According to PBEsol on r2SCAN+rVV10 geometries, (0001)-oriented wurtzite-type AlN between Ru(0001) electrodes at zero bias (8 cation planes thick, hcp Ru strained to fit the film, abrupt single-domain model, with 1/3 H added for each outermost cation at its top interface, polarized toward the top interface) (remark: not checked against measurements; sensitive to the k-mesh in the reference capacitor) has a change in conduction band offset at the top electrode relative to the stoichiometric interface of -0.08 eV. According to r2SCAN+rVV10, a shorted capacitor of wurtzite Al0.67Sc0.33N (0001) between Ru(0001) electrodes (8 cation planes thick, ordered alloy with zigzag chains of the rarer cation, hcp Ru strained to fit the film, abrupt single-domain model, with 1/3 N removed for each outermost cation at its top interface, polarized away from the top interface) (remark: not checked against measurements) has a change in conduction band offset at the top electrode relative to the stoichiometric interface of -0.12 eV. At the PBEsol on r2SCAN+rVV10 geometries level, a wurtzite Al0.67Sc0.33N(0001) thin-film capacitor with its top and bottom Mo(110) electrodes shorted together (8 cation planes thick, ordered alloy with zigzag chains of the rarer cation, bcc Mo strained to fit the film, abrupt single-domain model, with 1/3 N removed for each outermost cation at its top interface, polarized toward the top interface) (remark: not checked against measurements) shows a change in conduction band offset at the top electrode relative to the stoichiometric interface of -0.37 eV. At the LDA on r2SCAN+rVV10 geometries level, a short-circuited IrO2(100)/Hf0.5Zr0.5O2(001)/IrO2(100) capacitor with a polar Pca2_1 film and O-terminated electrodes (8 cation planes thick, ordered alloy, rutile IrO2 strained to fit the film, abrupt single-domain model, polarization counted from cubic fluorite, with 1/2 O removed for each outermost cation at its top interface, polarized toward the top interface) (remark: not checked against measurements; an electrode reconstructed; the film became distorted at an interface; the reference film became distorted at an interface) shows a change in conduction band offset at the top electrode relative to the stoichiometric interface of -0.02 eV. According to RPBE on r2SCAN+rVV10 geometries, a short-circuited TiN(111)/ZrO2(001)/TiN(111) capacitor with a polar Pca2_1 film and Ti-terminated electrodes (8 cation planes thick, rock-salt TiN strained to fit the film, abrupt single-domain model, polarization counted from cubic fluorite, with 1/2 O removed and 1/2 N added for each outermost cation at its top interface, polarized away from the top interface) (remark: not checked against measurements; a band edge is near the Fermi level in r2SCAN+rVV10, so carriers may spill into the film; electrons in the film probably pin an interface's barrier; a band edge is near the Fermi level in r2SCAN+rVV10, so carriers may spill into the film in the reference capacitor; electrons in the film probably pin an interface's barrier in the reference capacitor) has a change in conduction band offset at the top electrode relative to the stoichiometric interface of 0.13 eV. At the r2SCAN+rVV10 level, an MFM capacitor at V = 0 (film: Pca21 Hf0.5Zr0.5O2 (001), both electrodes: Mo (110)) (8 cation planes thick, ordered alloy, bcc Mo strained to fit the film, abrupt single-domain model, polarization counted from cubic fluorite, with Hf in place of all the outermost cations at its top interface, polarized toward the top interface) (remark: not checked against measurements) shows a change in conduction band offset at the top electrode relative to the stoichiometric interface of 0.01 eV.